Ge: germanium with 2 C added and 3 Ge removed, structure eacf4d
functional: PBEsol
energy relative to the starting structure: -0.11 eV

BaAl$_2$S$_4$ (No. 66)
functional: r²SCAN
mean atomic volume: 26 Å³ per atom

Sr$_2$Mn$_2$O$_5$ (No. 55)
functional: r²SCANh
magnetic moment: 0.0 μ_B/atom

LiCa (No. 221)
functional: r²SCAN
E$_{form}$: 0.0 eV/atom

ScAlCO (P63mc)
functional: r²SCAN
bulk modulus B$_0$: 185 GPa

Cs3LuAs2 (101) (Immm, no. 71)
functional: r²SCAN+rVV10
remark: perhaps lowered by a distortion
surface energy: 0.2 J/m^2

(112)-oriented Ni$_2$B$_2$O surface (No. 139), spin-paired calculation
functional: PBE
surface energy: 1.4 J/m^2

Si: silicon with 1 B, 1 P and 1 H added, and 1 Si removed, in charge state +1, structure 27e7d8
functional: PBEsol
energy relative to the starting structure: -0.77 eV

CsRb$_3$Zn$_2$O$_4$ (No. 8)
functional: r²SCAN
ρ$_{calc}$: 4.91 g cm⁻³
energy relative to competing phases: 20 meV/atom
atomisation energy per atom: 3.13 eV/atom

AgBi2O6 (P21/c)
functional: r²SCAN
magnetic moment: 0.0 μ_B/atom

LiEr$_2$NS$_2$ (No. 164)
functional: r²SCAN
remark: 4f levels left out
calculated bandgap: 1.3 eV

Na$_4$Mg$_3$Sb$_2$O$_{10}$ (No. 1)
functional: r²SCAN
E$_{form}$: -2.2 eV/atom

LiCaH3 (P4/mbm)
functional: r²SCAN
shallow-donor binding energy in the hydrogenic effective-mass approximation: 14.23 meV
hydrogenic donor radius: 20.7 Å
effective static dielectric constant seen by a point charge: 24.6

LiLuO2 (I41/amd), (100) surface
functional: r²SCAN
surface energy: 1.0 J/m^2

(110)-oriented Sc$_5$CO$_4$ surface (No. 87)
functional: r²SCAN
electron work function: 2.7 eV

(100)-oriented HoIrGa surface (No. 62)
functional: r²SCAN
surface energy: 1.5 J/m^2